Simulation summary

r2SCAN ΔSCF on HSE06 geometries gives an In atom (bonded to 5 O at 2.08 to 2.31 Å and 1 S at 2.69 Å; bonded to the added S; 1.1 Å into the amorphous HfO2 from the interface) at an O vacancy with added S (charge +2; 2.6 Å into the amorphous HfO2 from the interface) in a stack of a-HfO2-coated a-In2O3 (remark: atoms' shifts narrowly missed their lab check; one small model of the interface; includes a wider rearrangement of the stack) a XPS binding-energy shift of In 3d from the same atom's defect-free value of 0.20 eV.
HSE06 ΔSCF on r2SCAN geometries predicts that an In atom (with a share of the trapped electrons; neighbours O at 2.07, 2.11 and 2.19 Å; nearest metal In at 2.75 Å; 4.09 Å from the defect) at interstitial H (charge -1; as a hydroxyl; nearest metals Zn at 2.5 Å, In at 2.6 Å, Zn at 2.9 Å, In at 2.9 Å and Zn at 3.4 Å) in amorphous In-Ga-Zn-O (In:Ga:Zn = 1:1:4) (remark: not checked against measurements; a learned potential made the glass; metals trap two of the electrons, and in HSE06 such forms are almost never as stable as charge +1; includes a lasting rearrangement of the glass; without the cell's charged background, about 0.2 eV higher per unit of positive charge) has an In 3d core-level shift (CLS) from the mean In binding energy in the pristine film of -0.08 eV.
HSE06 ΔSCF on r2SCAN geometries predicts that an In atom (neighbours O at 2.09, 2.14, 2.16, 2.21 and 2.47 Å; H at 1.96 Å; nearest metal Zn at 2.97 Å; 1.96 Å from the defect) at interstitial H (charge -1; as H on metal; nearest metals In at 2.0 Å, In at 2.0 Å, Ga at 2.6 Å, Zn at 3.2 Å and In at 3.3 Å) in amorphous In-Ga-Zn oxide (In:Ga:Zn = 2:3:1) (remark: not checked against measurements; a learned potential made the glass; usually not the lowest form at this charge; without the cell's charged background, about 0.2 eV higher per unit of positive charge) has an In 3d core-level shift (CLS) from the mean In binding energy in the pristine film of -0.19 eV.
LAK ΔSCF on r2SCAN geometries predicts that an In atom (neighbours O at 2.05, 2.06, 2.07 and 2.13 Å; nearest metal Ga at 3.17 Å; 2.19 Å from the defect) at an O vacancy (charge +2; the missing O was bonded to 3 In; nearest metals In at 2.1 Å, In at 2.2 Å, In at 2.4 Å, Ga at 3.2 Å and In at 3.3 Å) in amorphous InGaZnO4 (a-InGaZnO4) (remark: not checked against measurements; a learned potential made the glass; without the cell's charged background, about 0.2 eV higher per unit of positive charge) has an In 3d core-level shift (CLS) from the mean In binding energy in the pristine film of 0.67 eV.
LAK ΔSCF on r2SCAN geometries predicts that an In atom (neighbours O at 2.08, 2.12, 2.14, 2.17 and 2.26 Å; nearest metal Zn at 2.92 Å; 2.4 Å from the defect) at an O vacancy (charge +2; the missing O was bonded to 4 In; nearest metals In at 2.1 Å, In at 2.4 Å, In at 2.4 Å, In at 2.7 Å and In at 3.6 Å) in amorphous In-Ga-Zn-O (In:Ga:Zn = 10:1:1) (remark: not checked against measurements; a learned potential made the glass; without the cell's charged background, about 0.2 eV higher per unit of positive charge) has an In 3d core-level shift (CLS) from the mean In binding energy in the pristine film of 0.20 eV.
LAK ΔSCF on r2SCAN geometries gives an In atom (neighbours O at 2.07, 2.13, 2.13, 2.14 and 2.27 Å; nearest metal Ga at 3.04 Å) in non-crystalline In-Ga oxide of metal composition In:Ga = 1:2 (defect-free, quenched sample 7) (remark: not checked against measurements; a learned potential made the glass) an In 3d core-level shift (CLS) from the mean In binding energy in the pristine film of -0.10 eV.
r2SCAN ΔSCF predicts that Ru on Ga's site in CuAu-I ordered InGaAs2 (space group P-4m2) (In and Ga in alternate (001) planes (the real alloy is mostly random), charge +1, atom: In with 4 As at 2.62 to 2.67 Å, 4.2 Å from the defect) (remark: such values missed their lab check, which had only other elements; one k-point can split like atoms by about 0.3 eV) has an In 3d core-level shift relative to the perfect crystal of 0.13 eV, an initial-state contribution to the In 3d core-level shift relative to the perfect crystal of 0.19 eV and a ΔEB(In 3d) due to final-state effects (vs. the pristine host) of -0.06 eV.
LAK ΔSCF on r2SCAN geometries predicts that an In atom (with a share of the trapped electrons; neighbours O at 2.17, 2.18, 2.30 and 2.35 Å; nearest metal In at 2.87 Å; 4.0 Å from the defect) at interstitial H (charge -1; as a hydroxyl; nearest metals Ga at 2.4 Å, Ga at 2.4 Å, In at 3.0 Å, In at 3.0 Å and Zn at 3.3 Å) in amorphous In-Ga-Zn oxide (In:Ga:Zn = 3:1:1) (remark: not checked against measurements; a learned potential made the glass; metals trap two of the electrons, and in HSE06 such forms are almost never as stable as charge +1; includes a lasting rearrangement of the glass; without the cell's charged background, about 0.2 eV higher per unit of positive charge) has an In 3d core-level shift (CLS) from the mean In binding energy in the pristine film of -0.08 eV.
r2SCAN ΔSCF gives an In atom (with a share of the trapped electrons; neighbours O at 2.14, 2.16, 2.27 and 2.35 Å; nearest metal Zn at 2.67 Å; 1.74 Å from the defect) at an O vacancy (charge 0; the missing O was bonded to 2 In and 1 Zn; nearest metals Zn at 1.6 Å, In at 1.7 Å, In at 1.8 Å, In at 3.3 Å and Zn at 3.6 Å) in amorphous In-Zn oxide (In:Zn = 1:2) (remark: not checked against measurements; a learned potential made the glass) an In 3d core-level shift (CLS) from the mean In binding energy in the pristine film of 0.01 eV.
HSE06 ΔSCF on r2SCAN geometries predicts that a native Ga interstitial adjacent to a substitutional In impurity at the Ga site (Ga_i–In_Ga) in β-gallium sesquioxide (charge +3, on the Ga site with 4 O at 1.84 to 1.87 Å and the Ga site with 6 O at 1.94 to 2.07 Å, atom: In with 6 O at 2.08 to 2.22 Å, part of the defect) (remark: such values missed their lab check, which had only other elements) has a ΔEB(In 3d) relative to In_Ga (q = 0) of 1.19 eV.
r2SCAN ΔSCF gives an In atom (with a share of the trapped electrons; neighbours O at 2.11, 2.18, 2.22 and 2.32 Å; nearest metal In at 2.96 Å; 2.6 Å from the defect) at interstitial H (charge -1; as a hydroxyl; nearest metals Ga at 2.4 Å, In at 2.5 Å, In at 2.6 Å, Ga at 3.1 Å and In at 3.2 Å) in non-crystalline In-Ga oxide of metal composition In:Ga = 1:1 (remark: not checked against measurements; a learned potential made the glass; metals trap two of the electrons, and in HSE06 such forms are almost never as stable as charge +1; includes a lasting rearrangement of the glass; without the cell's charged background, about 0.2 eV higher per unit of positive charge) an In 3d core-level shift (CLS) from the mean In binding energy in the pristine film of -0.28 eV.
HSE06 ΔSCF on r2SCAN geometries gives an In atom (with a share of the trapped electrons; neighbours O at 2.12, 2.15 and 2.18 Å; nearest metal Zn at 2.76 Å; 1.23 Å from the defect) at an O vacancy (charge 0; the missing O was bonded to 2 In and 1 Zn; nearest metals In at 1.2 Å, In at 2.1 Å, Zn at 2.2 Å, Zn at 3.1 Å and In at 3.4 Å) in amorphous In-Zn oxide (In:Zn = 5:1) (remark: not checked against measurements; a learned potential made the glass) an In 3d core-level shift (CLS) from the mean In binding energy in the pristine film of -0.03 eV.
LAK ΔSCF on r2SCAN geometries gives an In atom (neighbours O at 2.05, 2.08, 2.16, 2.27 and 2.29 Å; nearest metal Ga at 3.00 Å) in amorphous In-Ga oxide (In:Ga = 2:1) (defect-free, quenched sample 8) (remark: not checked against measurements; a learned potential made the glass) an In 3d core-level shift (CLS) from the mean In binding energy in the pristine film of 0.35 eV.
r2SCAN ΔSCF predicts that an In atom (with a share of the trapped electrons; neighbours O at 2.15 and 2.55 Å; H at 2.34 Å; nearest metal Zn at 2.95 Å; 2.34 Å from the defect) at an O vacancy with one H 3.7 Å away (charge -1; as H on metal; the missing O was bonded to 1 In, 1 Ga and 1 Zn; the metals nearest to the vacant site are In at 2.2 Å, In at 2.6 Å, Ga at 3.3 Å, Zn at 3.6 Å and Ga at 3.8 Å) in amorphous In-Ga-Zn oxide (In:Ga:Zn = 2:1:1) (remark: not checked against measurements; a learned potential made the glass; it may ionize in a larger cell; metals trap two of the electrons, and in HSE06 such forms are almost never as stable as charge +1; includes a lasting rearrangement of the glass; without the cell's charged background, about 0.2 eV higher per unit of positive charge) has an In 3d core-level shift (CLS) from the mean In binding energy in the pristine film of -0.57 eV.
HSE06 ΔSCF on r2SCAN geometries predicts that an In atom (neighbours O at 2.08, 2.10, 2.11, 2.14 and 2.63 Å; H at 1.98 Å; nearest metal In at 3.31 Å; 1.98 Å from the defect) at an O vacancy holding two H (charge +2; as one H on metal and a hydroxyl; the missing O was bonded to 3 In and 1 Zn; nearest metals In at 2.1 Å, In at 2.1 Å, In at 2.6 Å, Zn at 2.9 Å and In at 3.2 Å) in non-crystalline In-Zn oxide of metal composition In:Zn = 2:1 (remark: not checked against measurements; a learned potential made the glass; without the cell's charged background, about 0.2 eV higher per unit of positive charge) has an In 3d core-level shift (CLS) from the mean In binding energy in the pristine film of -0.16 eV.
r2SCAN ΔSCF gives an In atom (neighbours O at 2.09, 2.21, 2.21, 2.23 and 2.37 Å; H at 1.88 Å; nearest metal Zn at 2.95 Å; 1.88 Å from the defect) at an O vacancy holding one H (charge -1; as H on metal; the missing O was bonded to 2 In, 1 Ga and 1 Zn; nearest metals In at 2.0 Å, In at 2.2 Å, Zn at 2.5 Å, Ga at 3.0 Å and Zn at 3.1 Å) in amorphous In-Ga-Zn oxide (In:Ga:Zn = 2:1:3) (remark: not checked against measurements; a learned potential made the glass; metals trap two of the electrons, and in HSE06 such forms are almost never as stable as charge +1; without the cell's charged background, about 0.2 eV higher per unit of positive charge) an In 3d core-level shift (CLS) from the mean In binding energy in the pristine film of 0.05 eV.